PBEsol+DMFT predicts that Bi₂RhCa(1 0 0) (P4/nmm) (slab thickness = 9.0 Å) has a maximum long-time d-shell magnetic moment in the paramagnetic phase of 0.031 Bohr magnetons, a highest instantaneous on-site magnetic moment of the d electrons of 1.132 Bohr magnetons and a quasiparticle mass enhancement of 1.044.
PBEsol+DMFT gives a neutral Li-on-Ru antisite in LiCa2RuO6 (P21/c) (40-atom cell) a maximum long-time d-shell magnetic moment in the paramagnetic phase of 0.515 Bohr magnetons and a highest instantaneous on-site magnetic moment of the d electrons of 1.732 Bohr magnetons.
WC predicts that the (001) surface of SrGa2Al (Pnma) (17.2 Å film) has a WF of 3.2 eV.
HSE06 predicts that RuMoNb₆ (Pm-3) has a N(E) within ~0.4 eV of E_F of 0.775 states/eV per atom.
HSE06 predicts that the (10-10) surface of Sc6ZnTe2 (P-62m) (13.3 Å film) has a theoretical E_g of 0.0 eV.
rSCAN predicts that AlCuSTe (Cc) (remark: doubtful: it includes the strain energy of another functional's geometry) has a formation enthalpy of -0.7 eV per atom.
r2SCAN+rVV10 predicts that a free-standing 2D crystal of Ge₂Bi₂S₅ (P-3m1) (number of layers: 1) has an average nearest-neighbor distance ⟨d_NN⟩ of 2.710 Å, a thickness between the outermost atoms of 12.86 Å and an a of 3.919 Å.
r2SCAN+rVV10 predicts that Ni₄Pd₃Co₂ (C2/m) has a magnetic moment per atom of 0.9 μB/atom.
PBEsol predicts that a neutral native Y interstitial in InY₅Se₄ (I4/m) (30 atoms per supercell, pure elements as reference) has a formation energy of 4.5 eV.
mBEEF predicts that the neutral Pt vacancy (site 5 of 5) in Pt₁₄MnNb (P4/mmm) (32 atoms per supercell, pure elements as reference) (remark: doubtful: it includes the strain energy of another functional's geometry) has a formation energy of 1.6 eV.
HISS gives Ga₂In₂La₃ (C2/m) a theoretical E_g of 0.0 eV.
mBEEF gives a free-standing 2D crystal of CdI₂ (P-3m1) (layer count 4) an electron affinity (EA) of 4.0 eV.
MS0 predicts that an As-on-S substitution in ordered ZnS₀.₂₅Se₀.₅Te₀.₂₅ (R3m) (1 of 4 replaced) (remark: doubtful) has a net spin magnetisation per cell of 0.482 Bohr magnetons and a largest local magnetic moment (spin contribution) of 0.047 Bohr magnetons.
r²SCAN gives a Mn-on-vanadium substitution in V₂ScB₆ (P6/mmm) (1 of 12 replaced) (remark: doubtful: the cells may be in different spin or electronic states, so their differences needn't come from the stated change) a substitution energy E_sub of 1.2 eV.
PBEsol gives Sc₆As₂S(1 1 0) (C2/m) (slab thickness = 3.5 Å) a WF of 3.0 eV.
PBEsol+DMFT gives Fe₂HfGe(1 1 0) (Fm-3m) (slab thickness = 8.4 Å) a maximum long-time d-shell magnetic moment in the paramagnetic phase of 0.870 Bohr magnetons, a highest instantaneous on-site magnetic moment of the d electrons of 1.959 Bohr magnetons and a quasiparticle mass enhancement of 1.804.
HSE06 predicts that Ga₄CuAg(1 0 1) (P4/mmm) (slab thickness = 3.4 Å) (remark: doubtful: it includes the strain energy of another functional's geometry) has an E_surf of 0.7 J/m^2.
PBEsol predicts that MoVN₂(11-20) (P-6m2) (slab thickness = 5.6 Å) has a N(E) within ~0.2 eV of E_F of 0.685 states/eV per atom.
PBEsol gives BiCuAuIn(11-20) (P3m1) (slab thickness = 4.3 Å) a WF of 4.5 eV.
PBEsol predicts that MnGe(10-10) (P6/mmm) (slab thickness = 11.6 Å) has a magnetic moment per atom of 1.0 μB/atom.
HLE16 predicts that the (110) surface of VMnAl2 (F-43m) (4.1 Å film) has a theoretical E_g of 0.0 eV.
SOGGA predicts that MgLa2Al7 (P-4m2) has a N(E) within ~0.4 eV of E_F of 0.453 states/eV per atom.
PBEsol gives ZnAg₄Sc₅(1 0 1) (P4/mmm) (slab thickness = 9.9 Å) a WF of 3.6 eV.
r2SCAN+SOC predicts that Ni₆SiSb (P4/mmm) has a N(E) within ~0.4 eV of E_F of 0.631 states/eV per atom.